## gas-phase reaction ReEt(CO)5 → ReEt(CO)4 + CO
r²SCAN-D4//PBE0-D3(BJ) results
remark: not checked against measurements
bond dissociation enthalpy (BDE) at 298 K: 132.1 kJ mol⁻¹

## Al(acac)I2 adsorbed on Al/Rh-terminated RhAl(110), acac: acetylacetonate
detailed balance with unit sticking on optB88-vdW//rev-vdW-DF2 results
remark: the same calculation in rev-vdW-DF2 missed its lab check on binding energies; an adsorbate has partly split; some starts fell apart, so it may be short-lived
log10 k_des(200 °C) in s⁻¹: -13.1
log10 k_des(300 °C) in s⁻¹: -7.8
log10 k_des(400 °C) in s⁻¹: -4.0

## O at an interstitial site in amorphous In-Ga-Zn oxide (In:Ga:Zn = 2:1:1 at. ratio), at a site where it rests at charge 0 as a peroxide ion, with O bonded to In at 2.25 Å, In at 2.30 Å, In at 2.63 Å, and O bonded to In at 2.18 Å, In at 2.29 Å, In at 2.30 Å
r²SCAN results
remark: a learned potential made the glass; not checked against measurements, and a related check on crystals missed; a single hole may be bound too weakly; one site in one model; includes a lasting rearrangement of the glass
effective correlation energy U: -0.32 eV

## amorphous InGaZnO4 generated with a cooling rate of 3 K/ps, Zn atom (bonded to 5 O; 3.13 Å from the defect) at interstitial H (charge -1; as H on metal; nearest metals Zn at 1.8 Å, Zn at 2.0 Å, Ga at 2.0 Å, Ga at 2.8 Å and Zn at 3.1 Å)
r²SCAN results
remark: such values missed their lab check; a learned potential made the glass; usually not the lowest form at this charge
⁶⁷Zn C_Q: -26.0 MHz
quadrupolar asymmetry parameter η_Q: 0.49

## hydroxylated alpha-phase Al2O3 (0001) with 15.3 × 10¹⁴ bridging OH groups per cm², reacted CH2 (turned into CH3 (with H from the slab, on O)), coverage 0.73 per nm²
r²SCAN on r²SCAN+rVV10 geometries results
remark: other products may be lower
ΔVL on adsorption with respect to the adsorbate-free substrate: 0.04 eV

## surface reaction of acac ligands with adsorbed CH3OH to adsorbed Hacac and CH3O on Rh(111), Hacac: acetylacetone (enol), acac: acetylacetonate
harmonic transition-state theory on r²SCAN+rVV10//rev-vdW-DF2 results
remark: the same calculation in rev-vdW-DF2 missed its lab check on barriers; a lower minimum lies just before the saddle; the slab's lower magnetic state isn't used
log10 of the forward rate constant in site⁻¹ s⁻¹ at 200 °C and unit coverages: 9.8
log10 of the forward rate constant in site⁻¹ s⁻¹ at 300 °C and unit coverages: 10.0
log10 of the forward rate constant in site⁻¹ s⁻¹ at 400 °C and unit coverages: 10.2

## bond scission of adsorbed SiHCl that gives SiCl* and H* on iridium (111)
harmonic transition-state theory on optB88-vdW//rev-vdW-DF2 results
remark: the same calculation in rev-vdW-DF2 missed its lab check on barriers; the saddle is mainly another motion than the bond's breaking
log10(k_1/s⁻¹), forward step, T = 200 °C: 11.0
log10(k_1/s⁻¹), forward step, T = 300 °C: 11.3
log10(k_1/s⁻¹), forward step, T = 400 °C: 11.5
log₁₀(k_−1/s⁻¹), reverse step, per site with θ = 1 for each reacting adsorbate, T = 300 °C: 4.8

## wurtzite AlN with 16.7% In on the cation sublattice, stress-free, one quasi-random Al40In8N48 cell
r²SCAN results
c-axis longitudinal acoustic velocity with piezoelectric stiffening: 9.58 km/s

## wurtzite Al0.83Sc0.17N with 8.33% Y on the cation sublattice, stress-free, one quasi-random Al36Sc8Y4N48 cell, lowest unconstrained path found for polarization reversal in 48 formula units
GGA-PBEsol results
remark: not checked against measurements
ferroelectric switching energy barrier: 61.4 meV per formula unit

## bare TiN(100), surface Ti atom (bonded to 5 N, and to F of the adsorbate; 0.1 Å above the adsorbate-free surface's top heavy atom; one of 2 alike) beside reacted octafluorocyclobutane (split into C4F6 (on Ti) and 2 × F (on Ti)), coverage 0.86 per nm²
r²SCAN ΔSCF on r²SCAN+rVV10 geometries results
remark: its lab check passed, but had no case like this; its calibration, in a metal, may not carry over; other products may be lower
Ti 2p3/2 core-level binding energy relative to E_F (calibrated against one experimental peak): 455.56 eV

## gas-phase dissociative electron attachment e⁻ + HfCp(NMe2)2 → HfCp(NMe2) + NMe2⁻
B2GP-PLYP-D3(BJ)//ωB97X-D3(BJ) results
remark: not checked against measurements
thermochemical reaction threshold ΔE(0 K): 3.62 eV

## rubidium–antimony neutral-atom pair in isolation, lowest electronic state found, relative to the separate atoms
scalar-relativistic ωB97M-V results
remark: not checked against measurements
interaction energy at a separation of 0.3 Å: 11078.2 eV
interaction energy at a separation of 0.35 Å: 7587.6 eV
interaction energy at a separation of 0.4 Å: 5281.8 eV
interaction energy at a separation of 0.45 Å: 3740.4 eV
interaction energy at a separation of 0.5 Å: 2740.8 eV
interaction energy at a separation of 0.6 Å: 1585.2 eV

## gaseous ZnH2, name: zinc dihydride
ωB97M-V//ωB97X-D3(BJ) results
remark: not checked against measurements
VIE: 10.88 eV
IE_ad: 10.63 eV

## gaseous Ru(EtCp)Me, name: (ethylcyclopentadienyl)(methyl)ruthenium
ωB97X-D3(BJ) results
minimum Ru–C distance between central atom and ligand: 2.056 Å
longest centre–ligand distance r_max(Ru–C): 2.217 Å
C-Ru-EtCp angle: 141 degrees

## clean Ru(0001) vs. SiOCH modelled as methylated a-SiO2 with 2.8 Si-CH3/nm² and 1.4 OH/nm², initial uptake of bis(ethylcyclopentadienyl)ruthenium after the inhibitor butylphosphonic acid (100 Pa; a layer with a one-molecule gap in each cell wherever it stays, which leaves SiOCH with none), precursor at 10 Pa
transition-state theory on r²SCAN+rVV10 (no better than guessing on published processes) results
remark: this method missed its lab check on sticking probabilities; first steps on ideal surfaces, not a film's selectivity; one patch of a glass that a learned potential made; the slab may have a lower form; this approach missed its lab check on selectivity; uptake on Ru(0001) is rough; uptake on SiOCH may be too high
log10 of the ratio of the uptake rate on Ru(0001) to that on SiOCH at 250 °C: 1.6

## 180°-twisted HfS2 bilayer with AbC AcB stacking, sites lettered from the bottom, anions in capitals, doped by two symmetric gates, carriers at 300 K, atoms held fixed, steps are vacuum above minus below, each extrapolated to the plane midway between the outermost atoms
r²SCAN+rVV10 results
remark: this method missed its lab check
ΔV at n_e = 3×10¹³ cm⁻²: 5.2 mV

## first transition state in the aqueous cleavage of the Si-Si bond of SiH2(OH)-SiH(SiH3)2 (a cluster model of silicon) by HF, 3 further explicit waters, etchant at 1 mol/L, associative path; at this point: Si-F forms and H transfer
ωB97M-V/SMD//B3LYP-D4 results
WBI of the Si–Si bond to the leaving group: 0.94
partial charge on the central Si from IAO population analysis: 0.93 e
net atomic charge of the leaving Si from IAO population analysis: -0.02 e
Wiberg bond index of the forming Si–F bond: 0.19

## an isolated pair of neutral Sb and Pb atoms, lowest electronic state found, head-on collision, by centre-of-mass energy
scalar-relativistic LDA results
remark: not checked against measurements; lacks spin-orbit coupling, which matters here
minimum internuclear distance at a collision energy of 1 eV: 2.020 Å
minimum internuclear distance at a collision energy of 3 eV: 1.940 Å
minimum internuclear distance at a collision energy of 10 eV: 1.777 Å
minimum internuclear distance at a collision energy of 30 eV: 1.559 Å
minimum internuclear distance at a collision energy of 100 eV: 1.286 Å

## an O vacancy near the interface of amorphous HfO2 on amorphous InGaZn4O7, 0.1 Å into the amorphous InGaZn4O7 from interface 2, total charge +2, reaction: H in the O vacancy + H on a nearby anion → the vacancy + H2
r²SCAN results
remark: one path at one site in one model; not checked against measurements
E_a (forward): 0.92 eV
activation energy for the reverse reaction, E_a,r: 0.08 eV
reaction energy: 0.84 eV

## an extra Mo atom in amorphous Pd80Si20, relaxed from the largest voids, mean over sites
PBEsol on r²SCAN geometries results
remark: not checked against measurements; a learned potential made the glass; the electronic state varies in some hops
transition-state solution energy for the easiest hop, relative to bulk molybdenum: 2.23 eV

## pristine Cu(111), reaction HfI4 → HfI3* + I* at a full inhibitor layer of pyridine (bound by pyridine → C5H4N* + ½ H2; 4.7 per nm²), 1.48 nm² cell
optB88-vdW//r²SCAN+rVV10 results
remark: not checked against measurements; the inhibitors move aside, over an unknown barrier
energy of the transition state with respect to the separated reactants: 0.42 eV
activation barrier from the adsorbed state: 1.19 eV
shift of the transition-state energy by the inhibitor, inhibited less uninhibited surface, each at its best site: 2.38 eV
energy of the adsorbed products relative to the separated reactants: 0.31 eV

## cassiterite (SnO2), erbium atom occupying a tin lattice site, in the growth that favours it most, with chemical potentials relative to the elements of -8.26 eV for Er and -3.41 eV for Sn
r²SCAN with HSE06 band edges + a polaron self-interaction correction results
remark: the guest's 4f shell is frozen; not checked against measurements
formation energy (charge 0, Fermi level at VBM): 2.79 eV

## I atom elimination from NbI5 upon gas-phase electron capture to leave the NbI4⁻ anion
PBE0-D3(BJ)//ωB97X-D3(BJ) results
remark: not checked against measurements
thermochemical reaction threshold ΔE(0 K): -1.53 eV

## substrate-free HfO2 film 6 cation layers thick, cut parallel to the (001) plane of the monoclinic P21/c crystal, with 2 HCl taken up on each face per 26 Å² cell
r²SCAN+rVV10 results
remark: not checked against measurements
surface stress σ_s parallel to the 5.09 Å side of the cell (+ tensile, − compressive): -4.02 N/m
surface stress ⊥ 5.09 Å cell edge (+ tensile, − compressive): -2.13 N/m
magnitude of the surface shear stress along the 5.09 Å cell edge: 1.05 N/m

## amorphous indium gallium zinc oxide with an atomic ratio of In:Ga:Zn = 4:1:1, O atom (bonded to 3 In and 1 Zn; 2.60 Å from the defect) at interstitial H (charge -1; as H on metal; nearest metals In at 1.8 Å, In at 2.1 Å, Zn at 2.2 Å, Zn at 2.8 Å and Ga at 3.0 Å)
r²SCAN results
remark: such values missed their lab check; a learned potential made the glass; the structure isn't a minimum in HSE06; usually not the lowest form at this charge
NQCC C_Q for ¹⁷O: -3.62 MHz
quadrupolar asymmetry parameter η_Q: 0.59

## amorphous indium-zinc oxide (1:3 In:Zn), H atom (neighbours Zn at 1.59 Å (which has 3 O), Zn at 1.72 Å (4 O); nearest O at 2.71 and 2.73 Å; H at 2.17 Å) at an O vacancy holding two H (charge 0; as two H on metals; the missing O was bonded to 2 In and 2 Zn; nearest metals Zn at 1.9 Å, Zn at 2.3 Å, In at 2.4 Å, In at 2.6 Å and Zn at 2.7 Å)
HSE06 on r²SCAN geometries results
remark: such values missed their lab check, which had only other elements; a learned potential made the glass; includes a lasting rearrangement of the glass; the sign means little, as η is near 1
²H quadrupole coupling C_Q (eQV_zz/h): 0.052 MHz
quadrupolar asymmetry parameter η_Q: 0.96

## amorphous indium gallium zinc oxide with an atomic ratio of In:Ga:Zn = 1:3:2, Ga atom (neighbours O at 1.84, 1.88, 1.90, 2.09 and 2.10 Å; nearest metal Zn at 3.04 Å; 4.66 Å from the defect) at an O vacancy holding one H (charge 0; as H on metal; the missing O was bonded to 1 In and 2 Ga; nearest metals Ga at 1.6 Å, Ga at 1.9 Å, In at 2.5 Å, Zn at 3.3 Å and In at 3.5 Å)
LAK on r²SCAN geometries results
remark: not checked against measurements; a learned potential made the glass; it may ionize in a larger cell; the isotropic part lacks core polarization; this form is never the stable one in HSE06
isotropic ⁶⁹Ga hyperfine interaction A_iso: 83.3 MHz
smallest-magnitude principal value of the ⁶⁹Ga hyperfine tensor: 80.1 MHz
⁶⁹Ga hyperfine tensor eigenvalue of second-largest magnitude: 80.4 MHz
⁶⁹Ga hyperfine tensor eigenvalue of greatest magnitude: 89.3 MHz

## gaseous InCl3(NH3)⁺, doublet, cation of: amminetrichloroindium
ωB97X-D3(BJ) results
net atomic charge of indium in the Hirshfeld scheme: 0.70 e
Hirshfeld q_min(Cl): -0.14 e
highest Hirshfeld charge on any Cl atom: 0.02 e
Hirshfeld ligand charge q(NH₃): 0.40 e
Hirshfeld ρ_s(In): 0.01
lowest Hirshfeld atomic spin density among the Cl atoms: 0.00

## NH3 on β-Si3N4(0001) with surface coverages of 6.0 NH2/nm² and 6.0 NH/nm², coverage 0.67 per nm², intact
CCSD(T)-corrected RPA+rSE//r²SCAN+rVV10 results
remark: not checked against measurements
adsorbate binding energy E_b (more negative = stronger binding): -0.22 eV

## Ta adatom on the C40 TaSi2(10-11) slab terminated by a layer of Si atoms, top atoms shifted to the lowest form found in the cut's own cell
r²SCAN results
remark: not checked against measurements; its lowest form is Ta on Si's site plus Si adatom; a lower path may exist
Vineyard pre-exponential factor of the jump rate across [010]: 5.0 THz
TS imaginary frequency, magnitude, across [010]: 1.5 THz

## D019 Ni3Sn, r2SCAN structure
HSE results
ρ₀λ product along a (constant mean free path approximation): 18.1 ×10⁻¹⁶ Ω m²
ρ₀λ product along c (constant mean free path approximation): 7.41 ×10⁻¹⁶ Ω m²
resistivity scaling figure of merit ρλ (constant-λ approximation, from orientation-averaged σ): 12.2 ×10⁻¹⁶ Ω m²

## diamond cubic Si [Fd-3m], Zn on Si's site next to Zn on Si's site, charge +1, spin 1/2, about C2h symmetry, nucleus: Zn with 3 Si at 2.37 to 2.41 Å and 1 Zn at 2.77 Å, part of the defect, 2.37 Å from the atom with the most spin, mean of 2 alike
PBEsol on HSE06 geometries results
remark: probably depends on the cell's size; sensitive to the k-mesh; the isotropic part lacks core polarization
⁶⁷Zn isotropic hyperfine interaction A_iso: -5.04 MHz
⁶⁷Zn anisotropic hyperfine constant b (A∥ = a + 2b): 4.10 MHz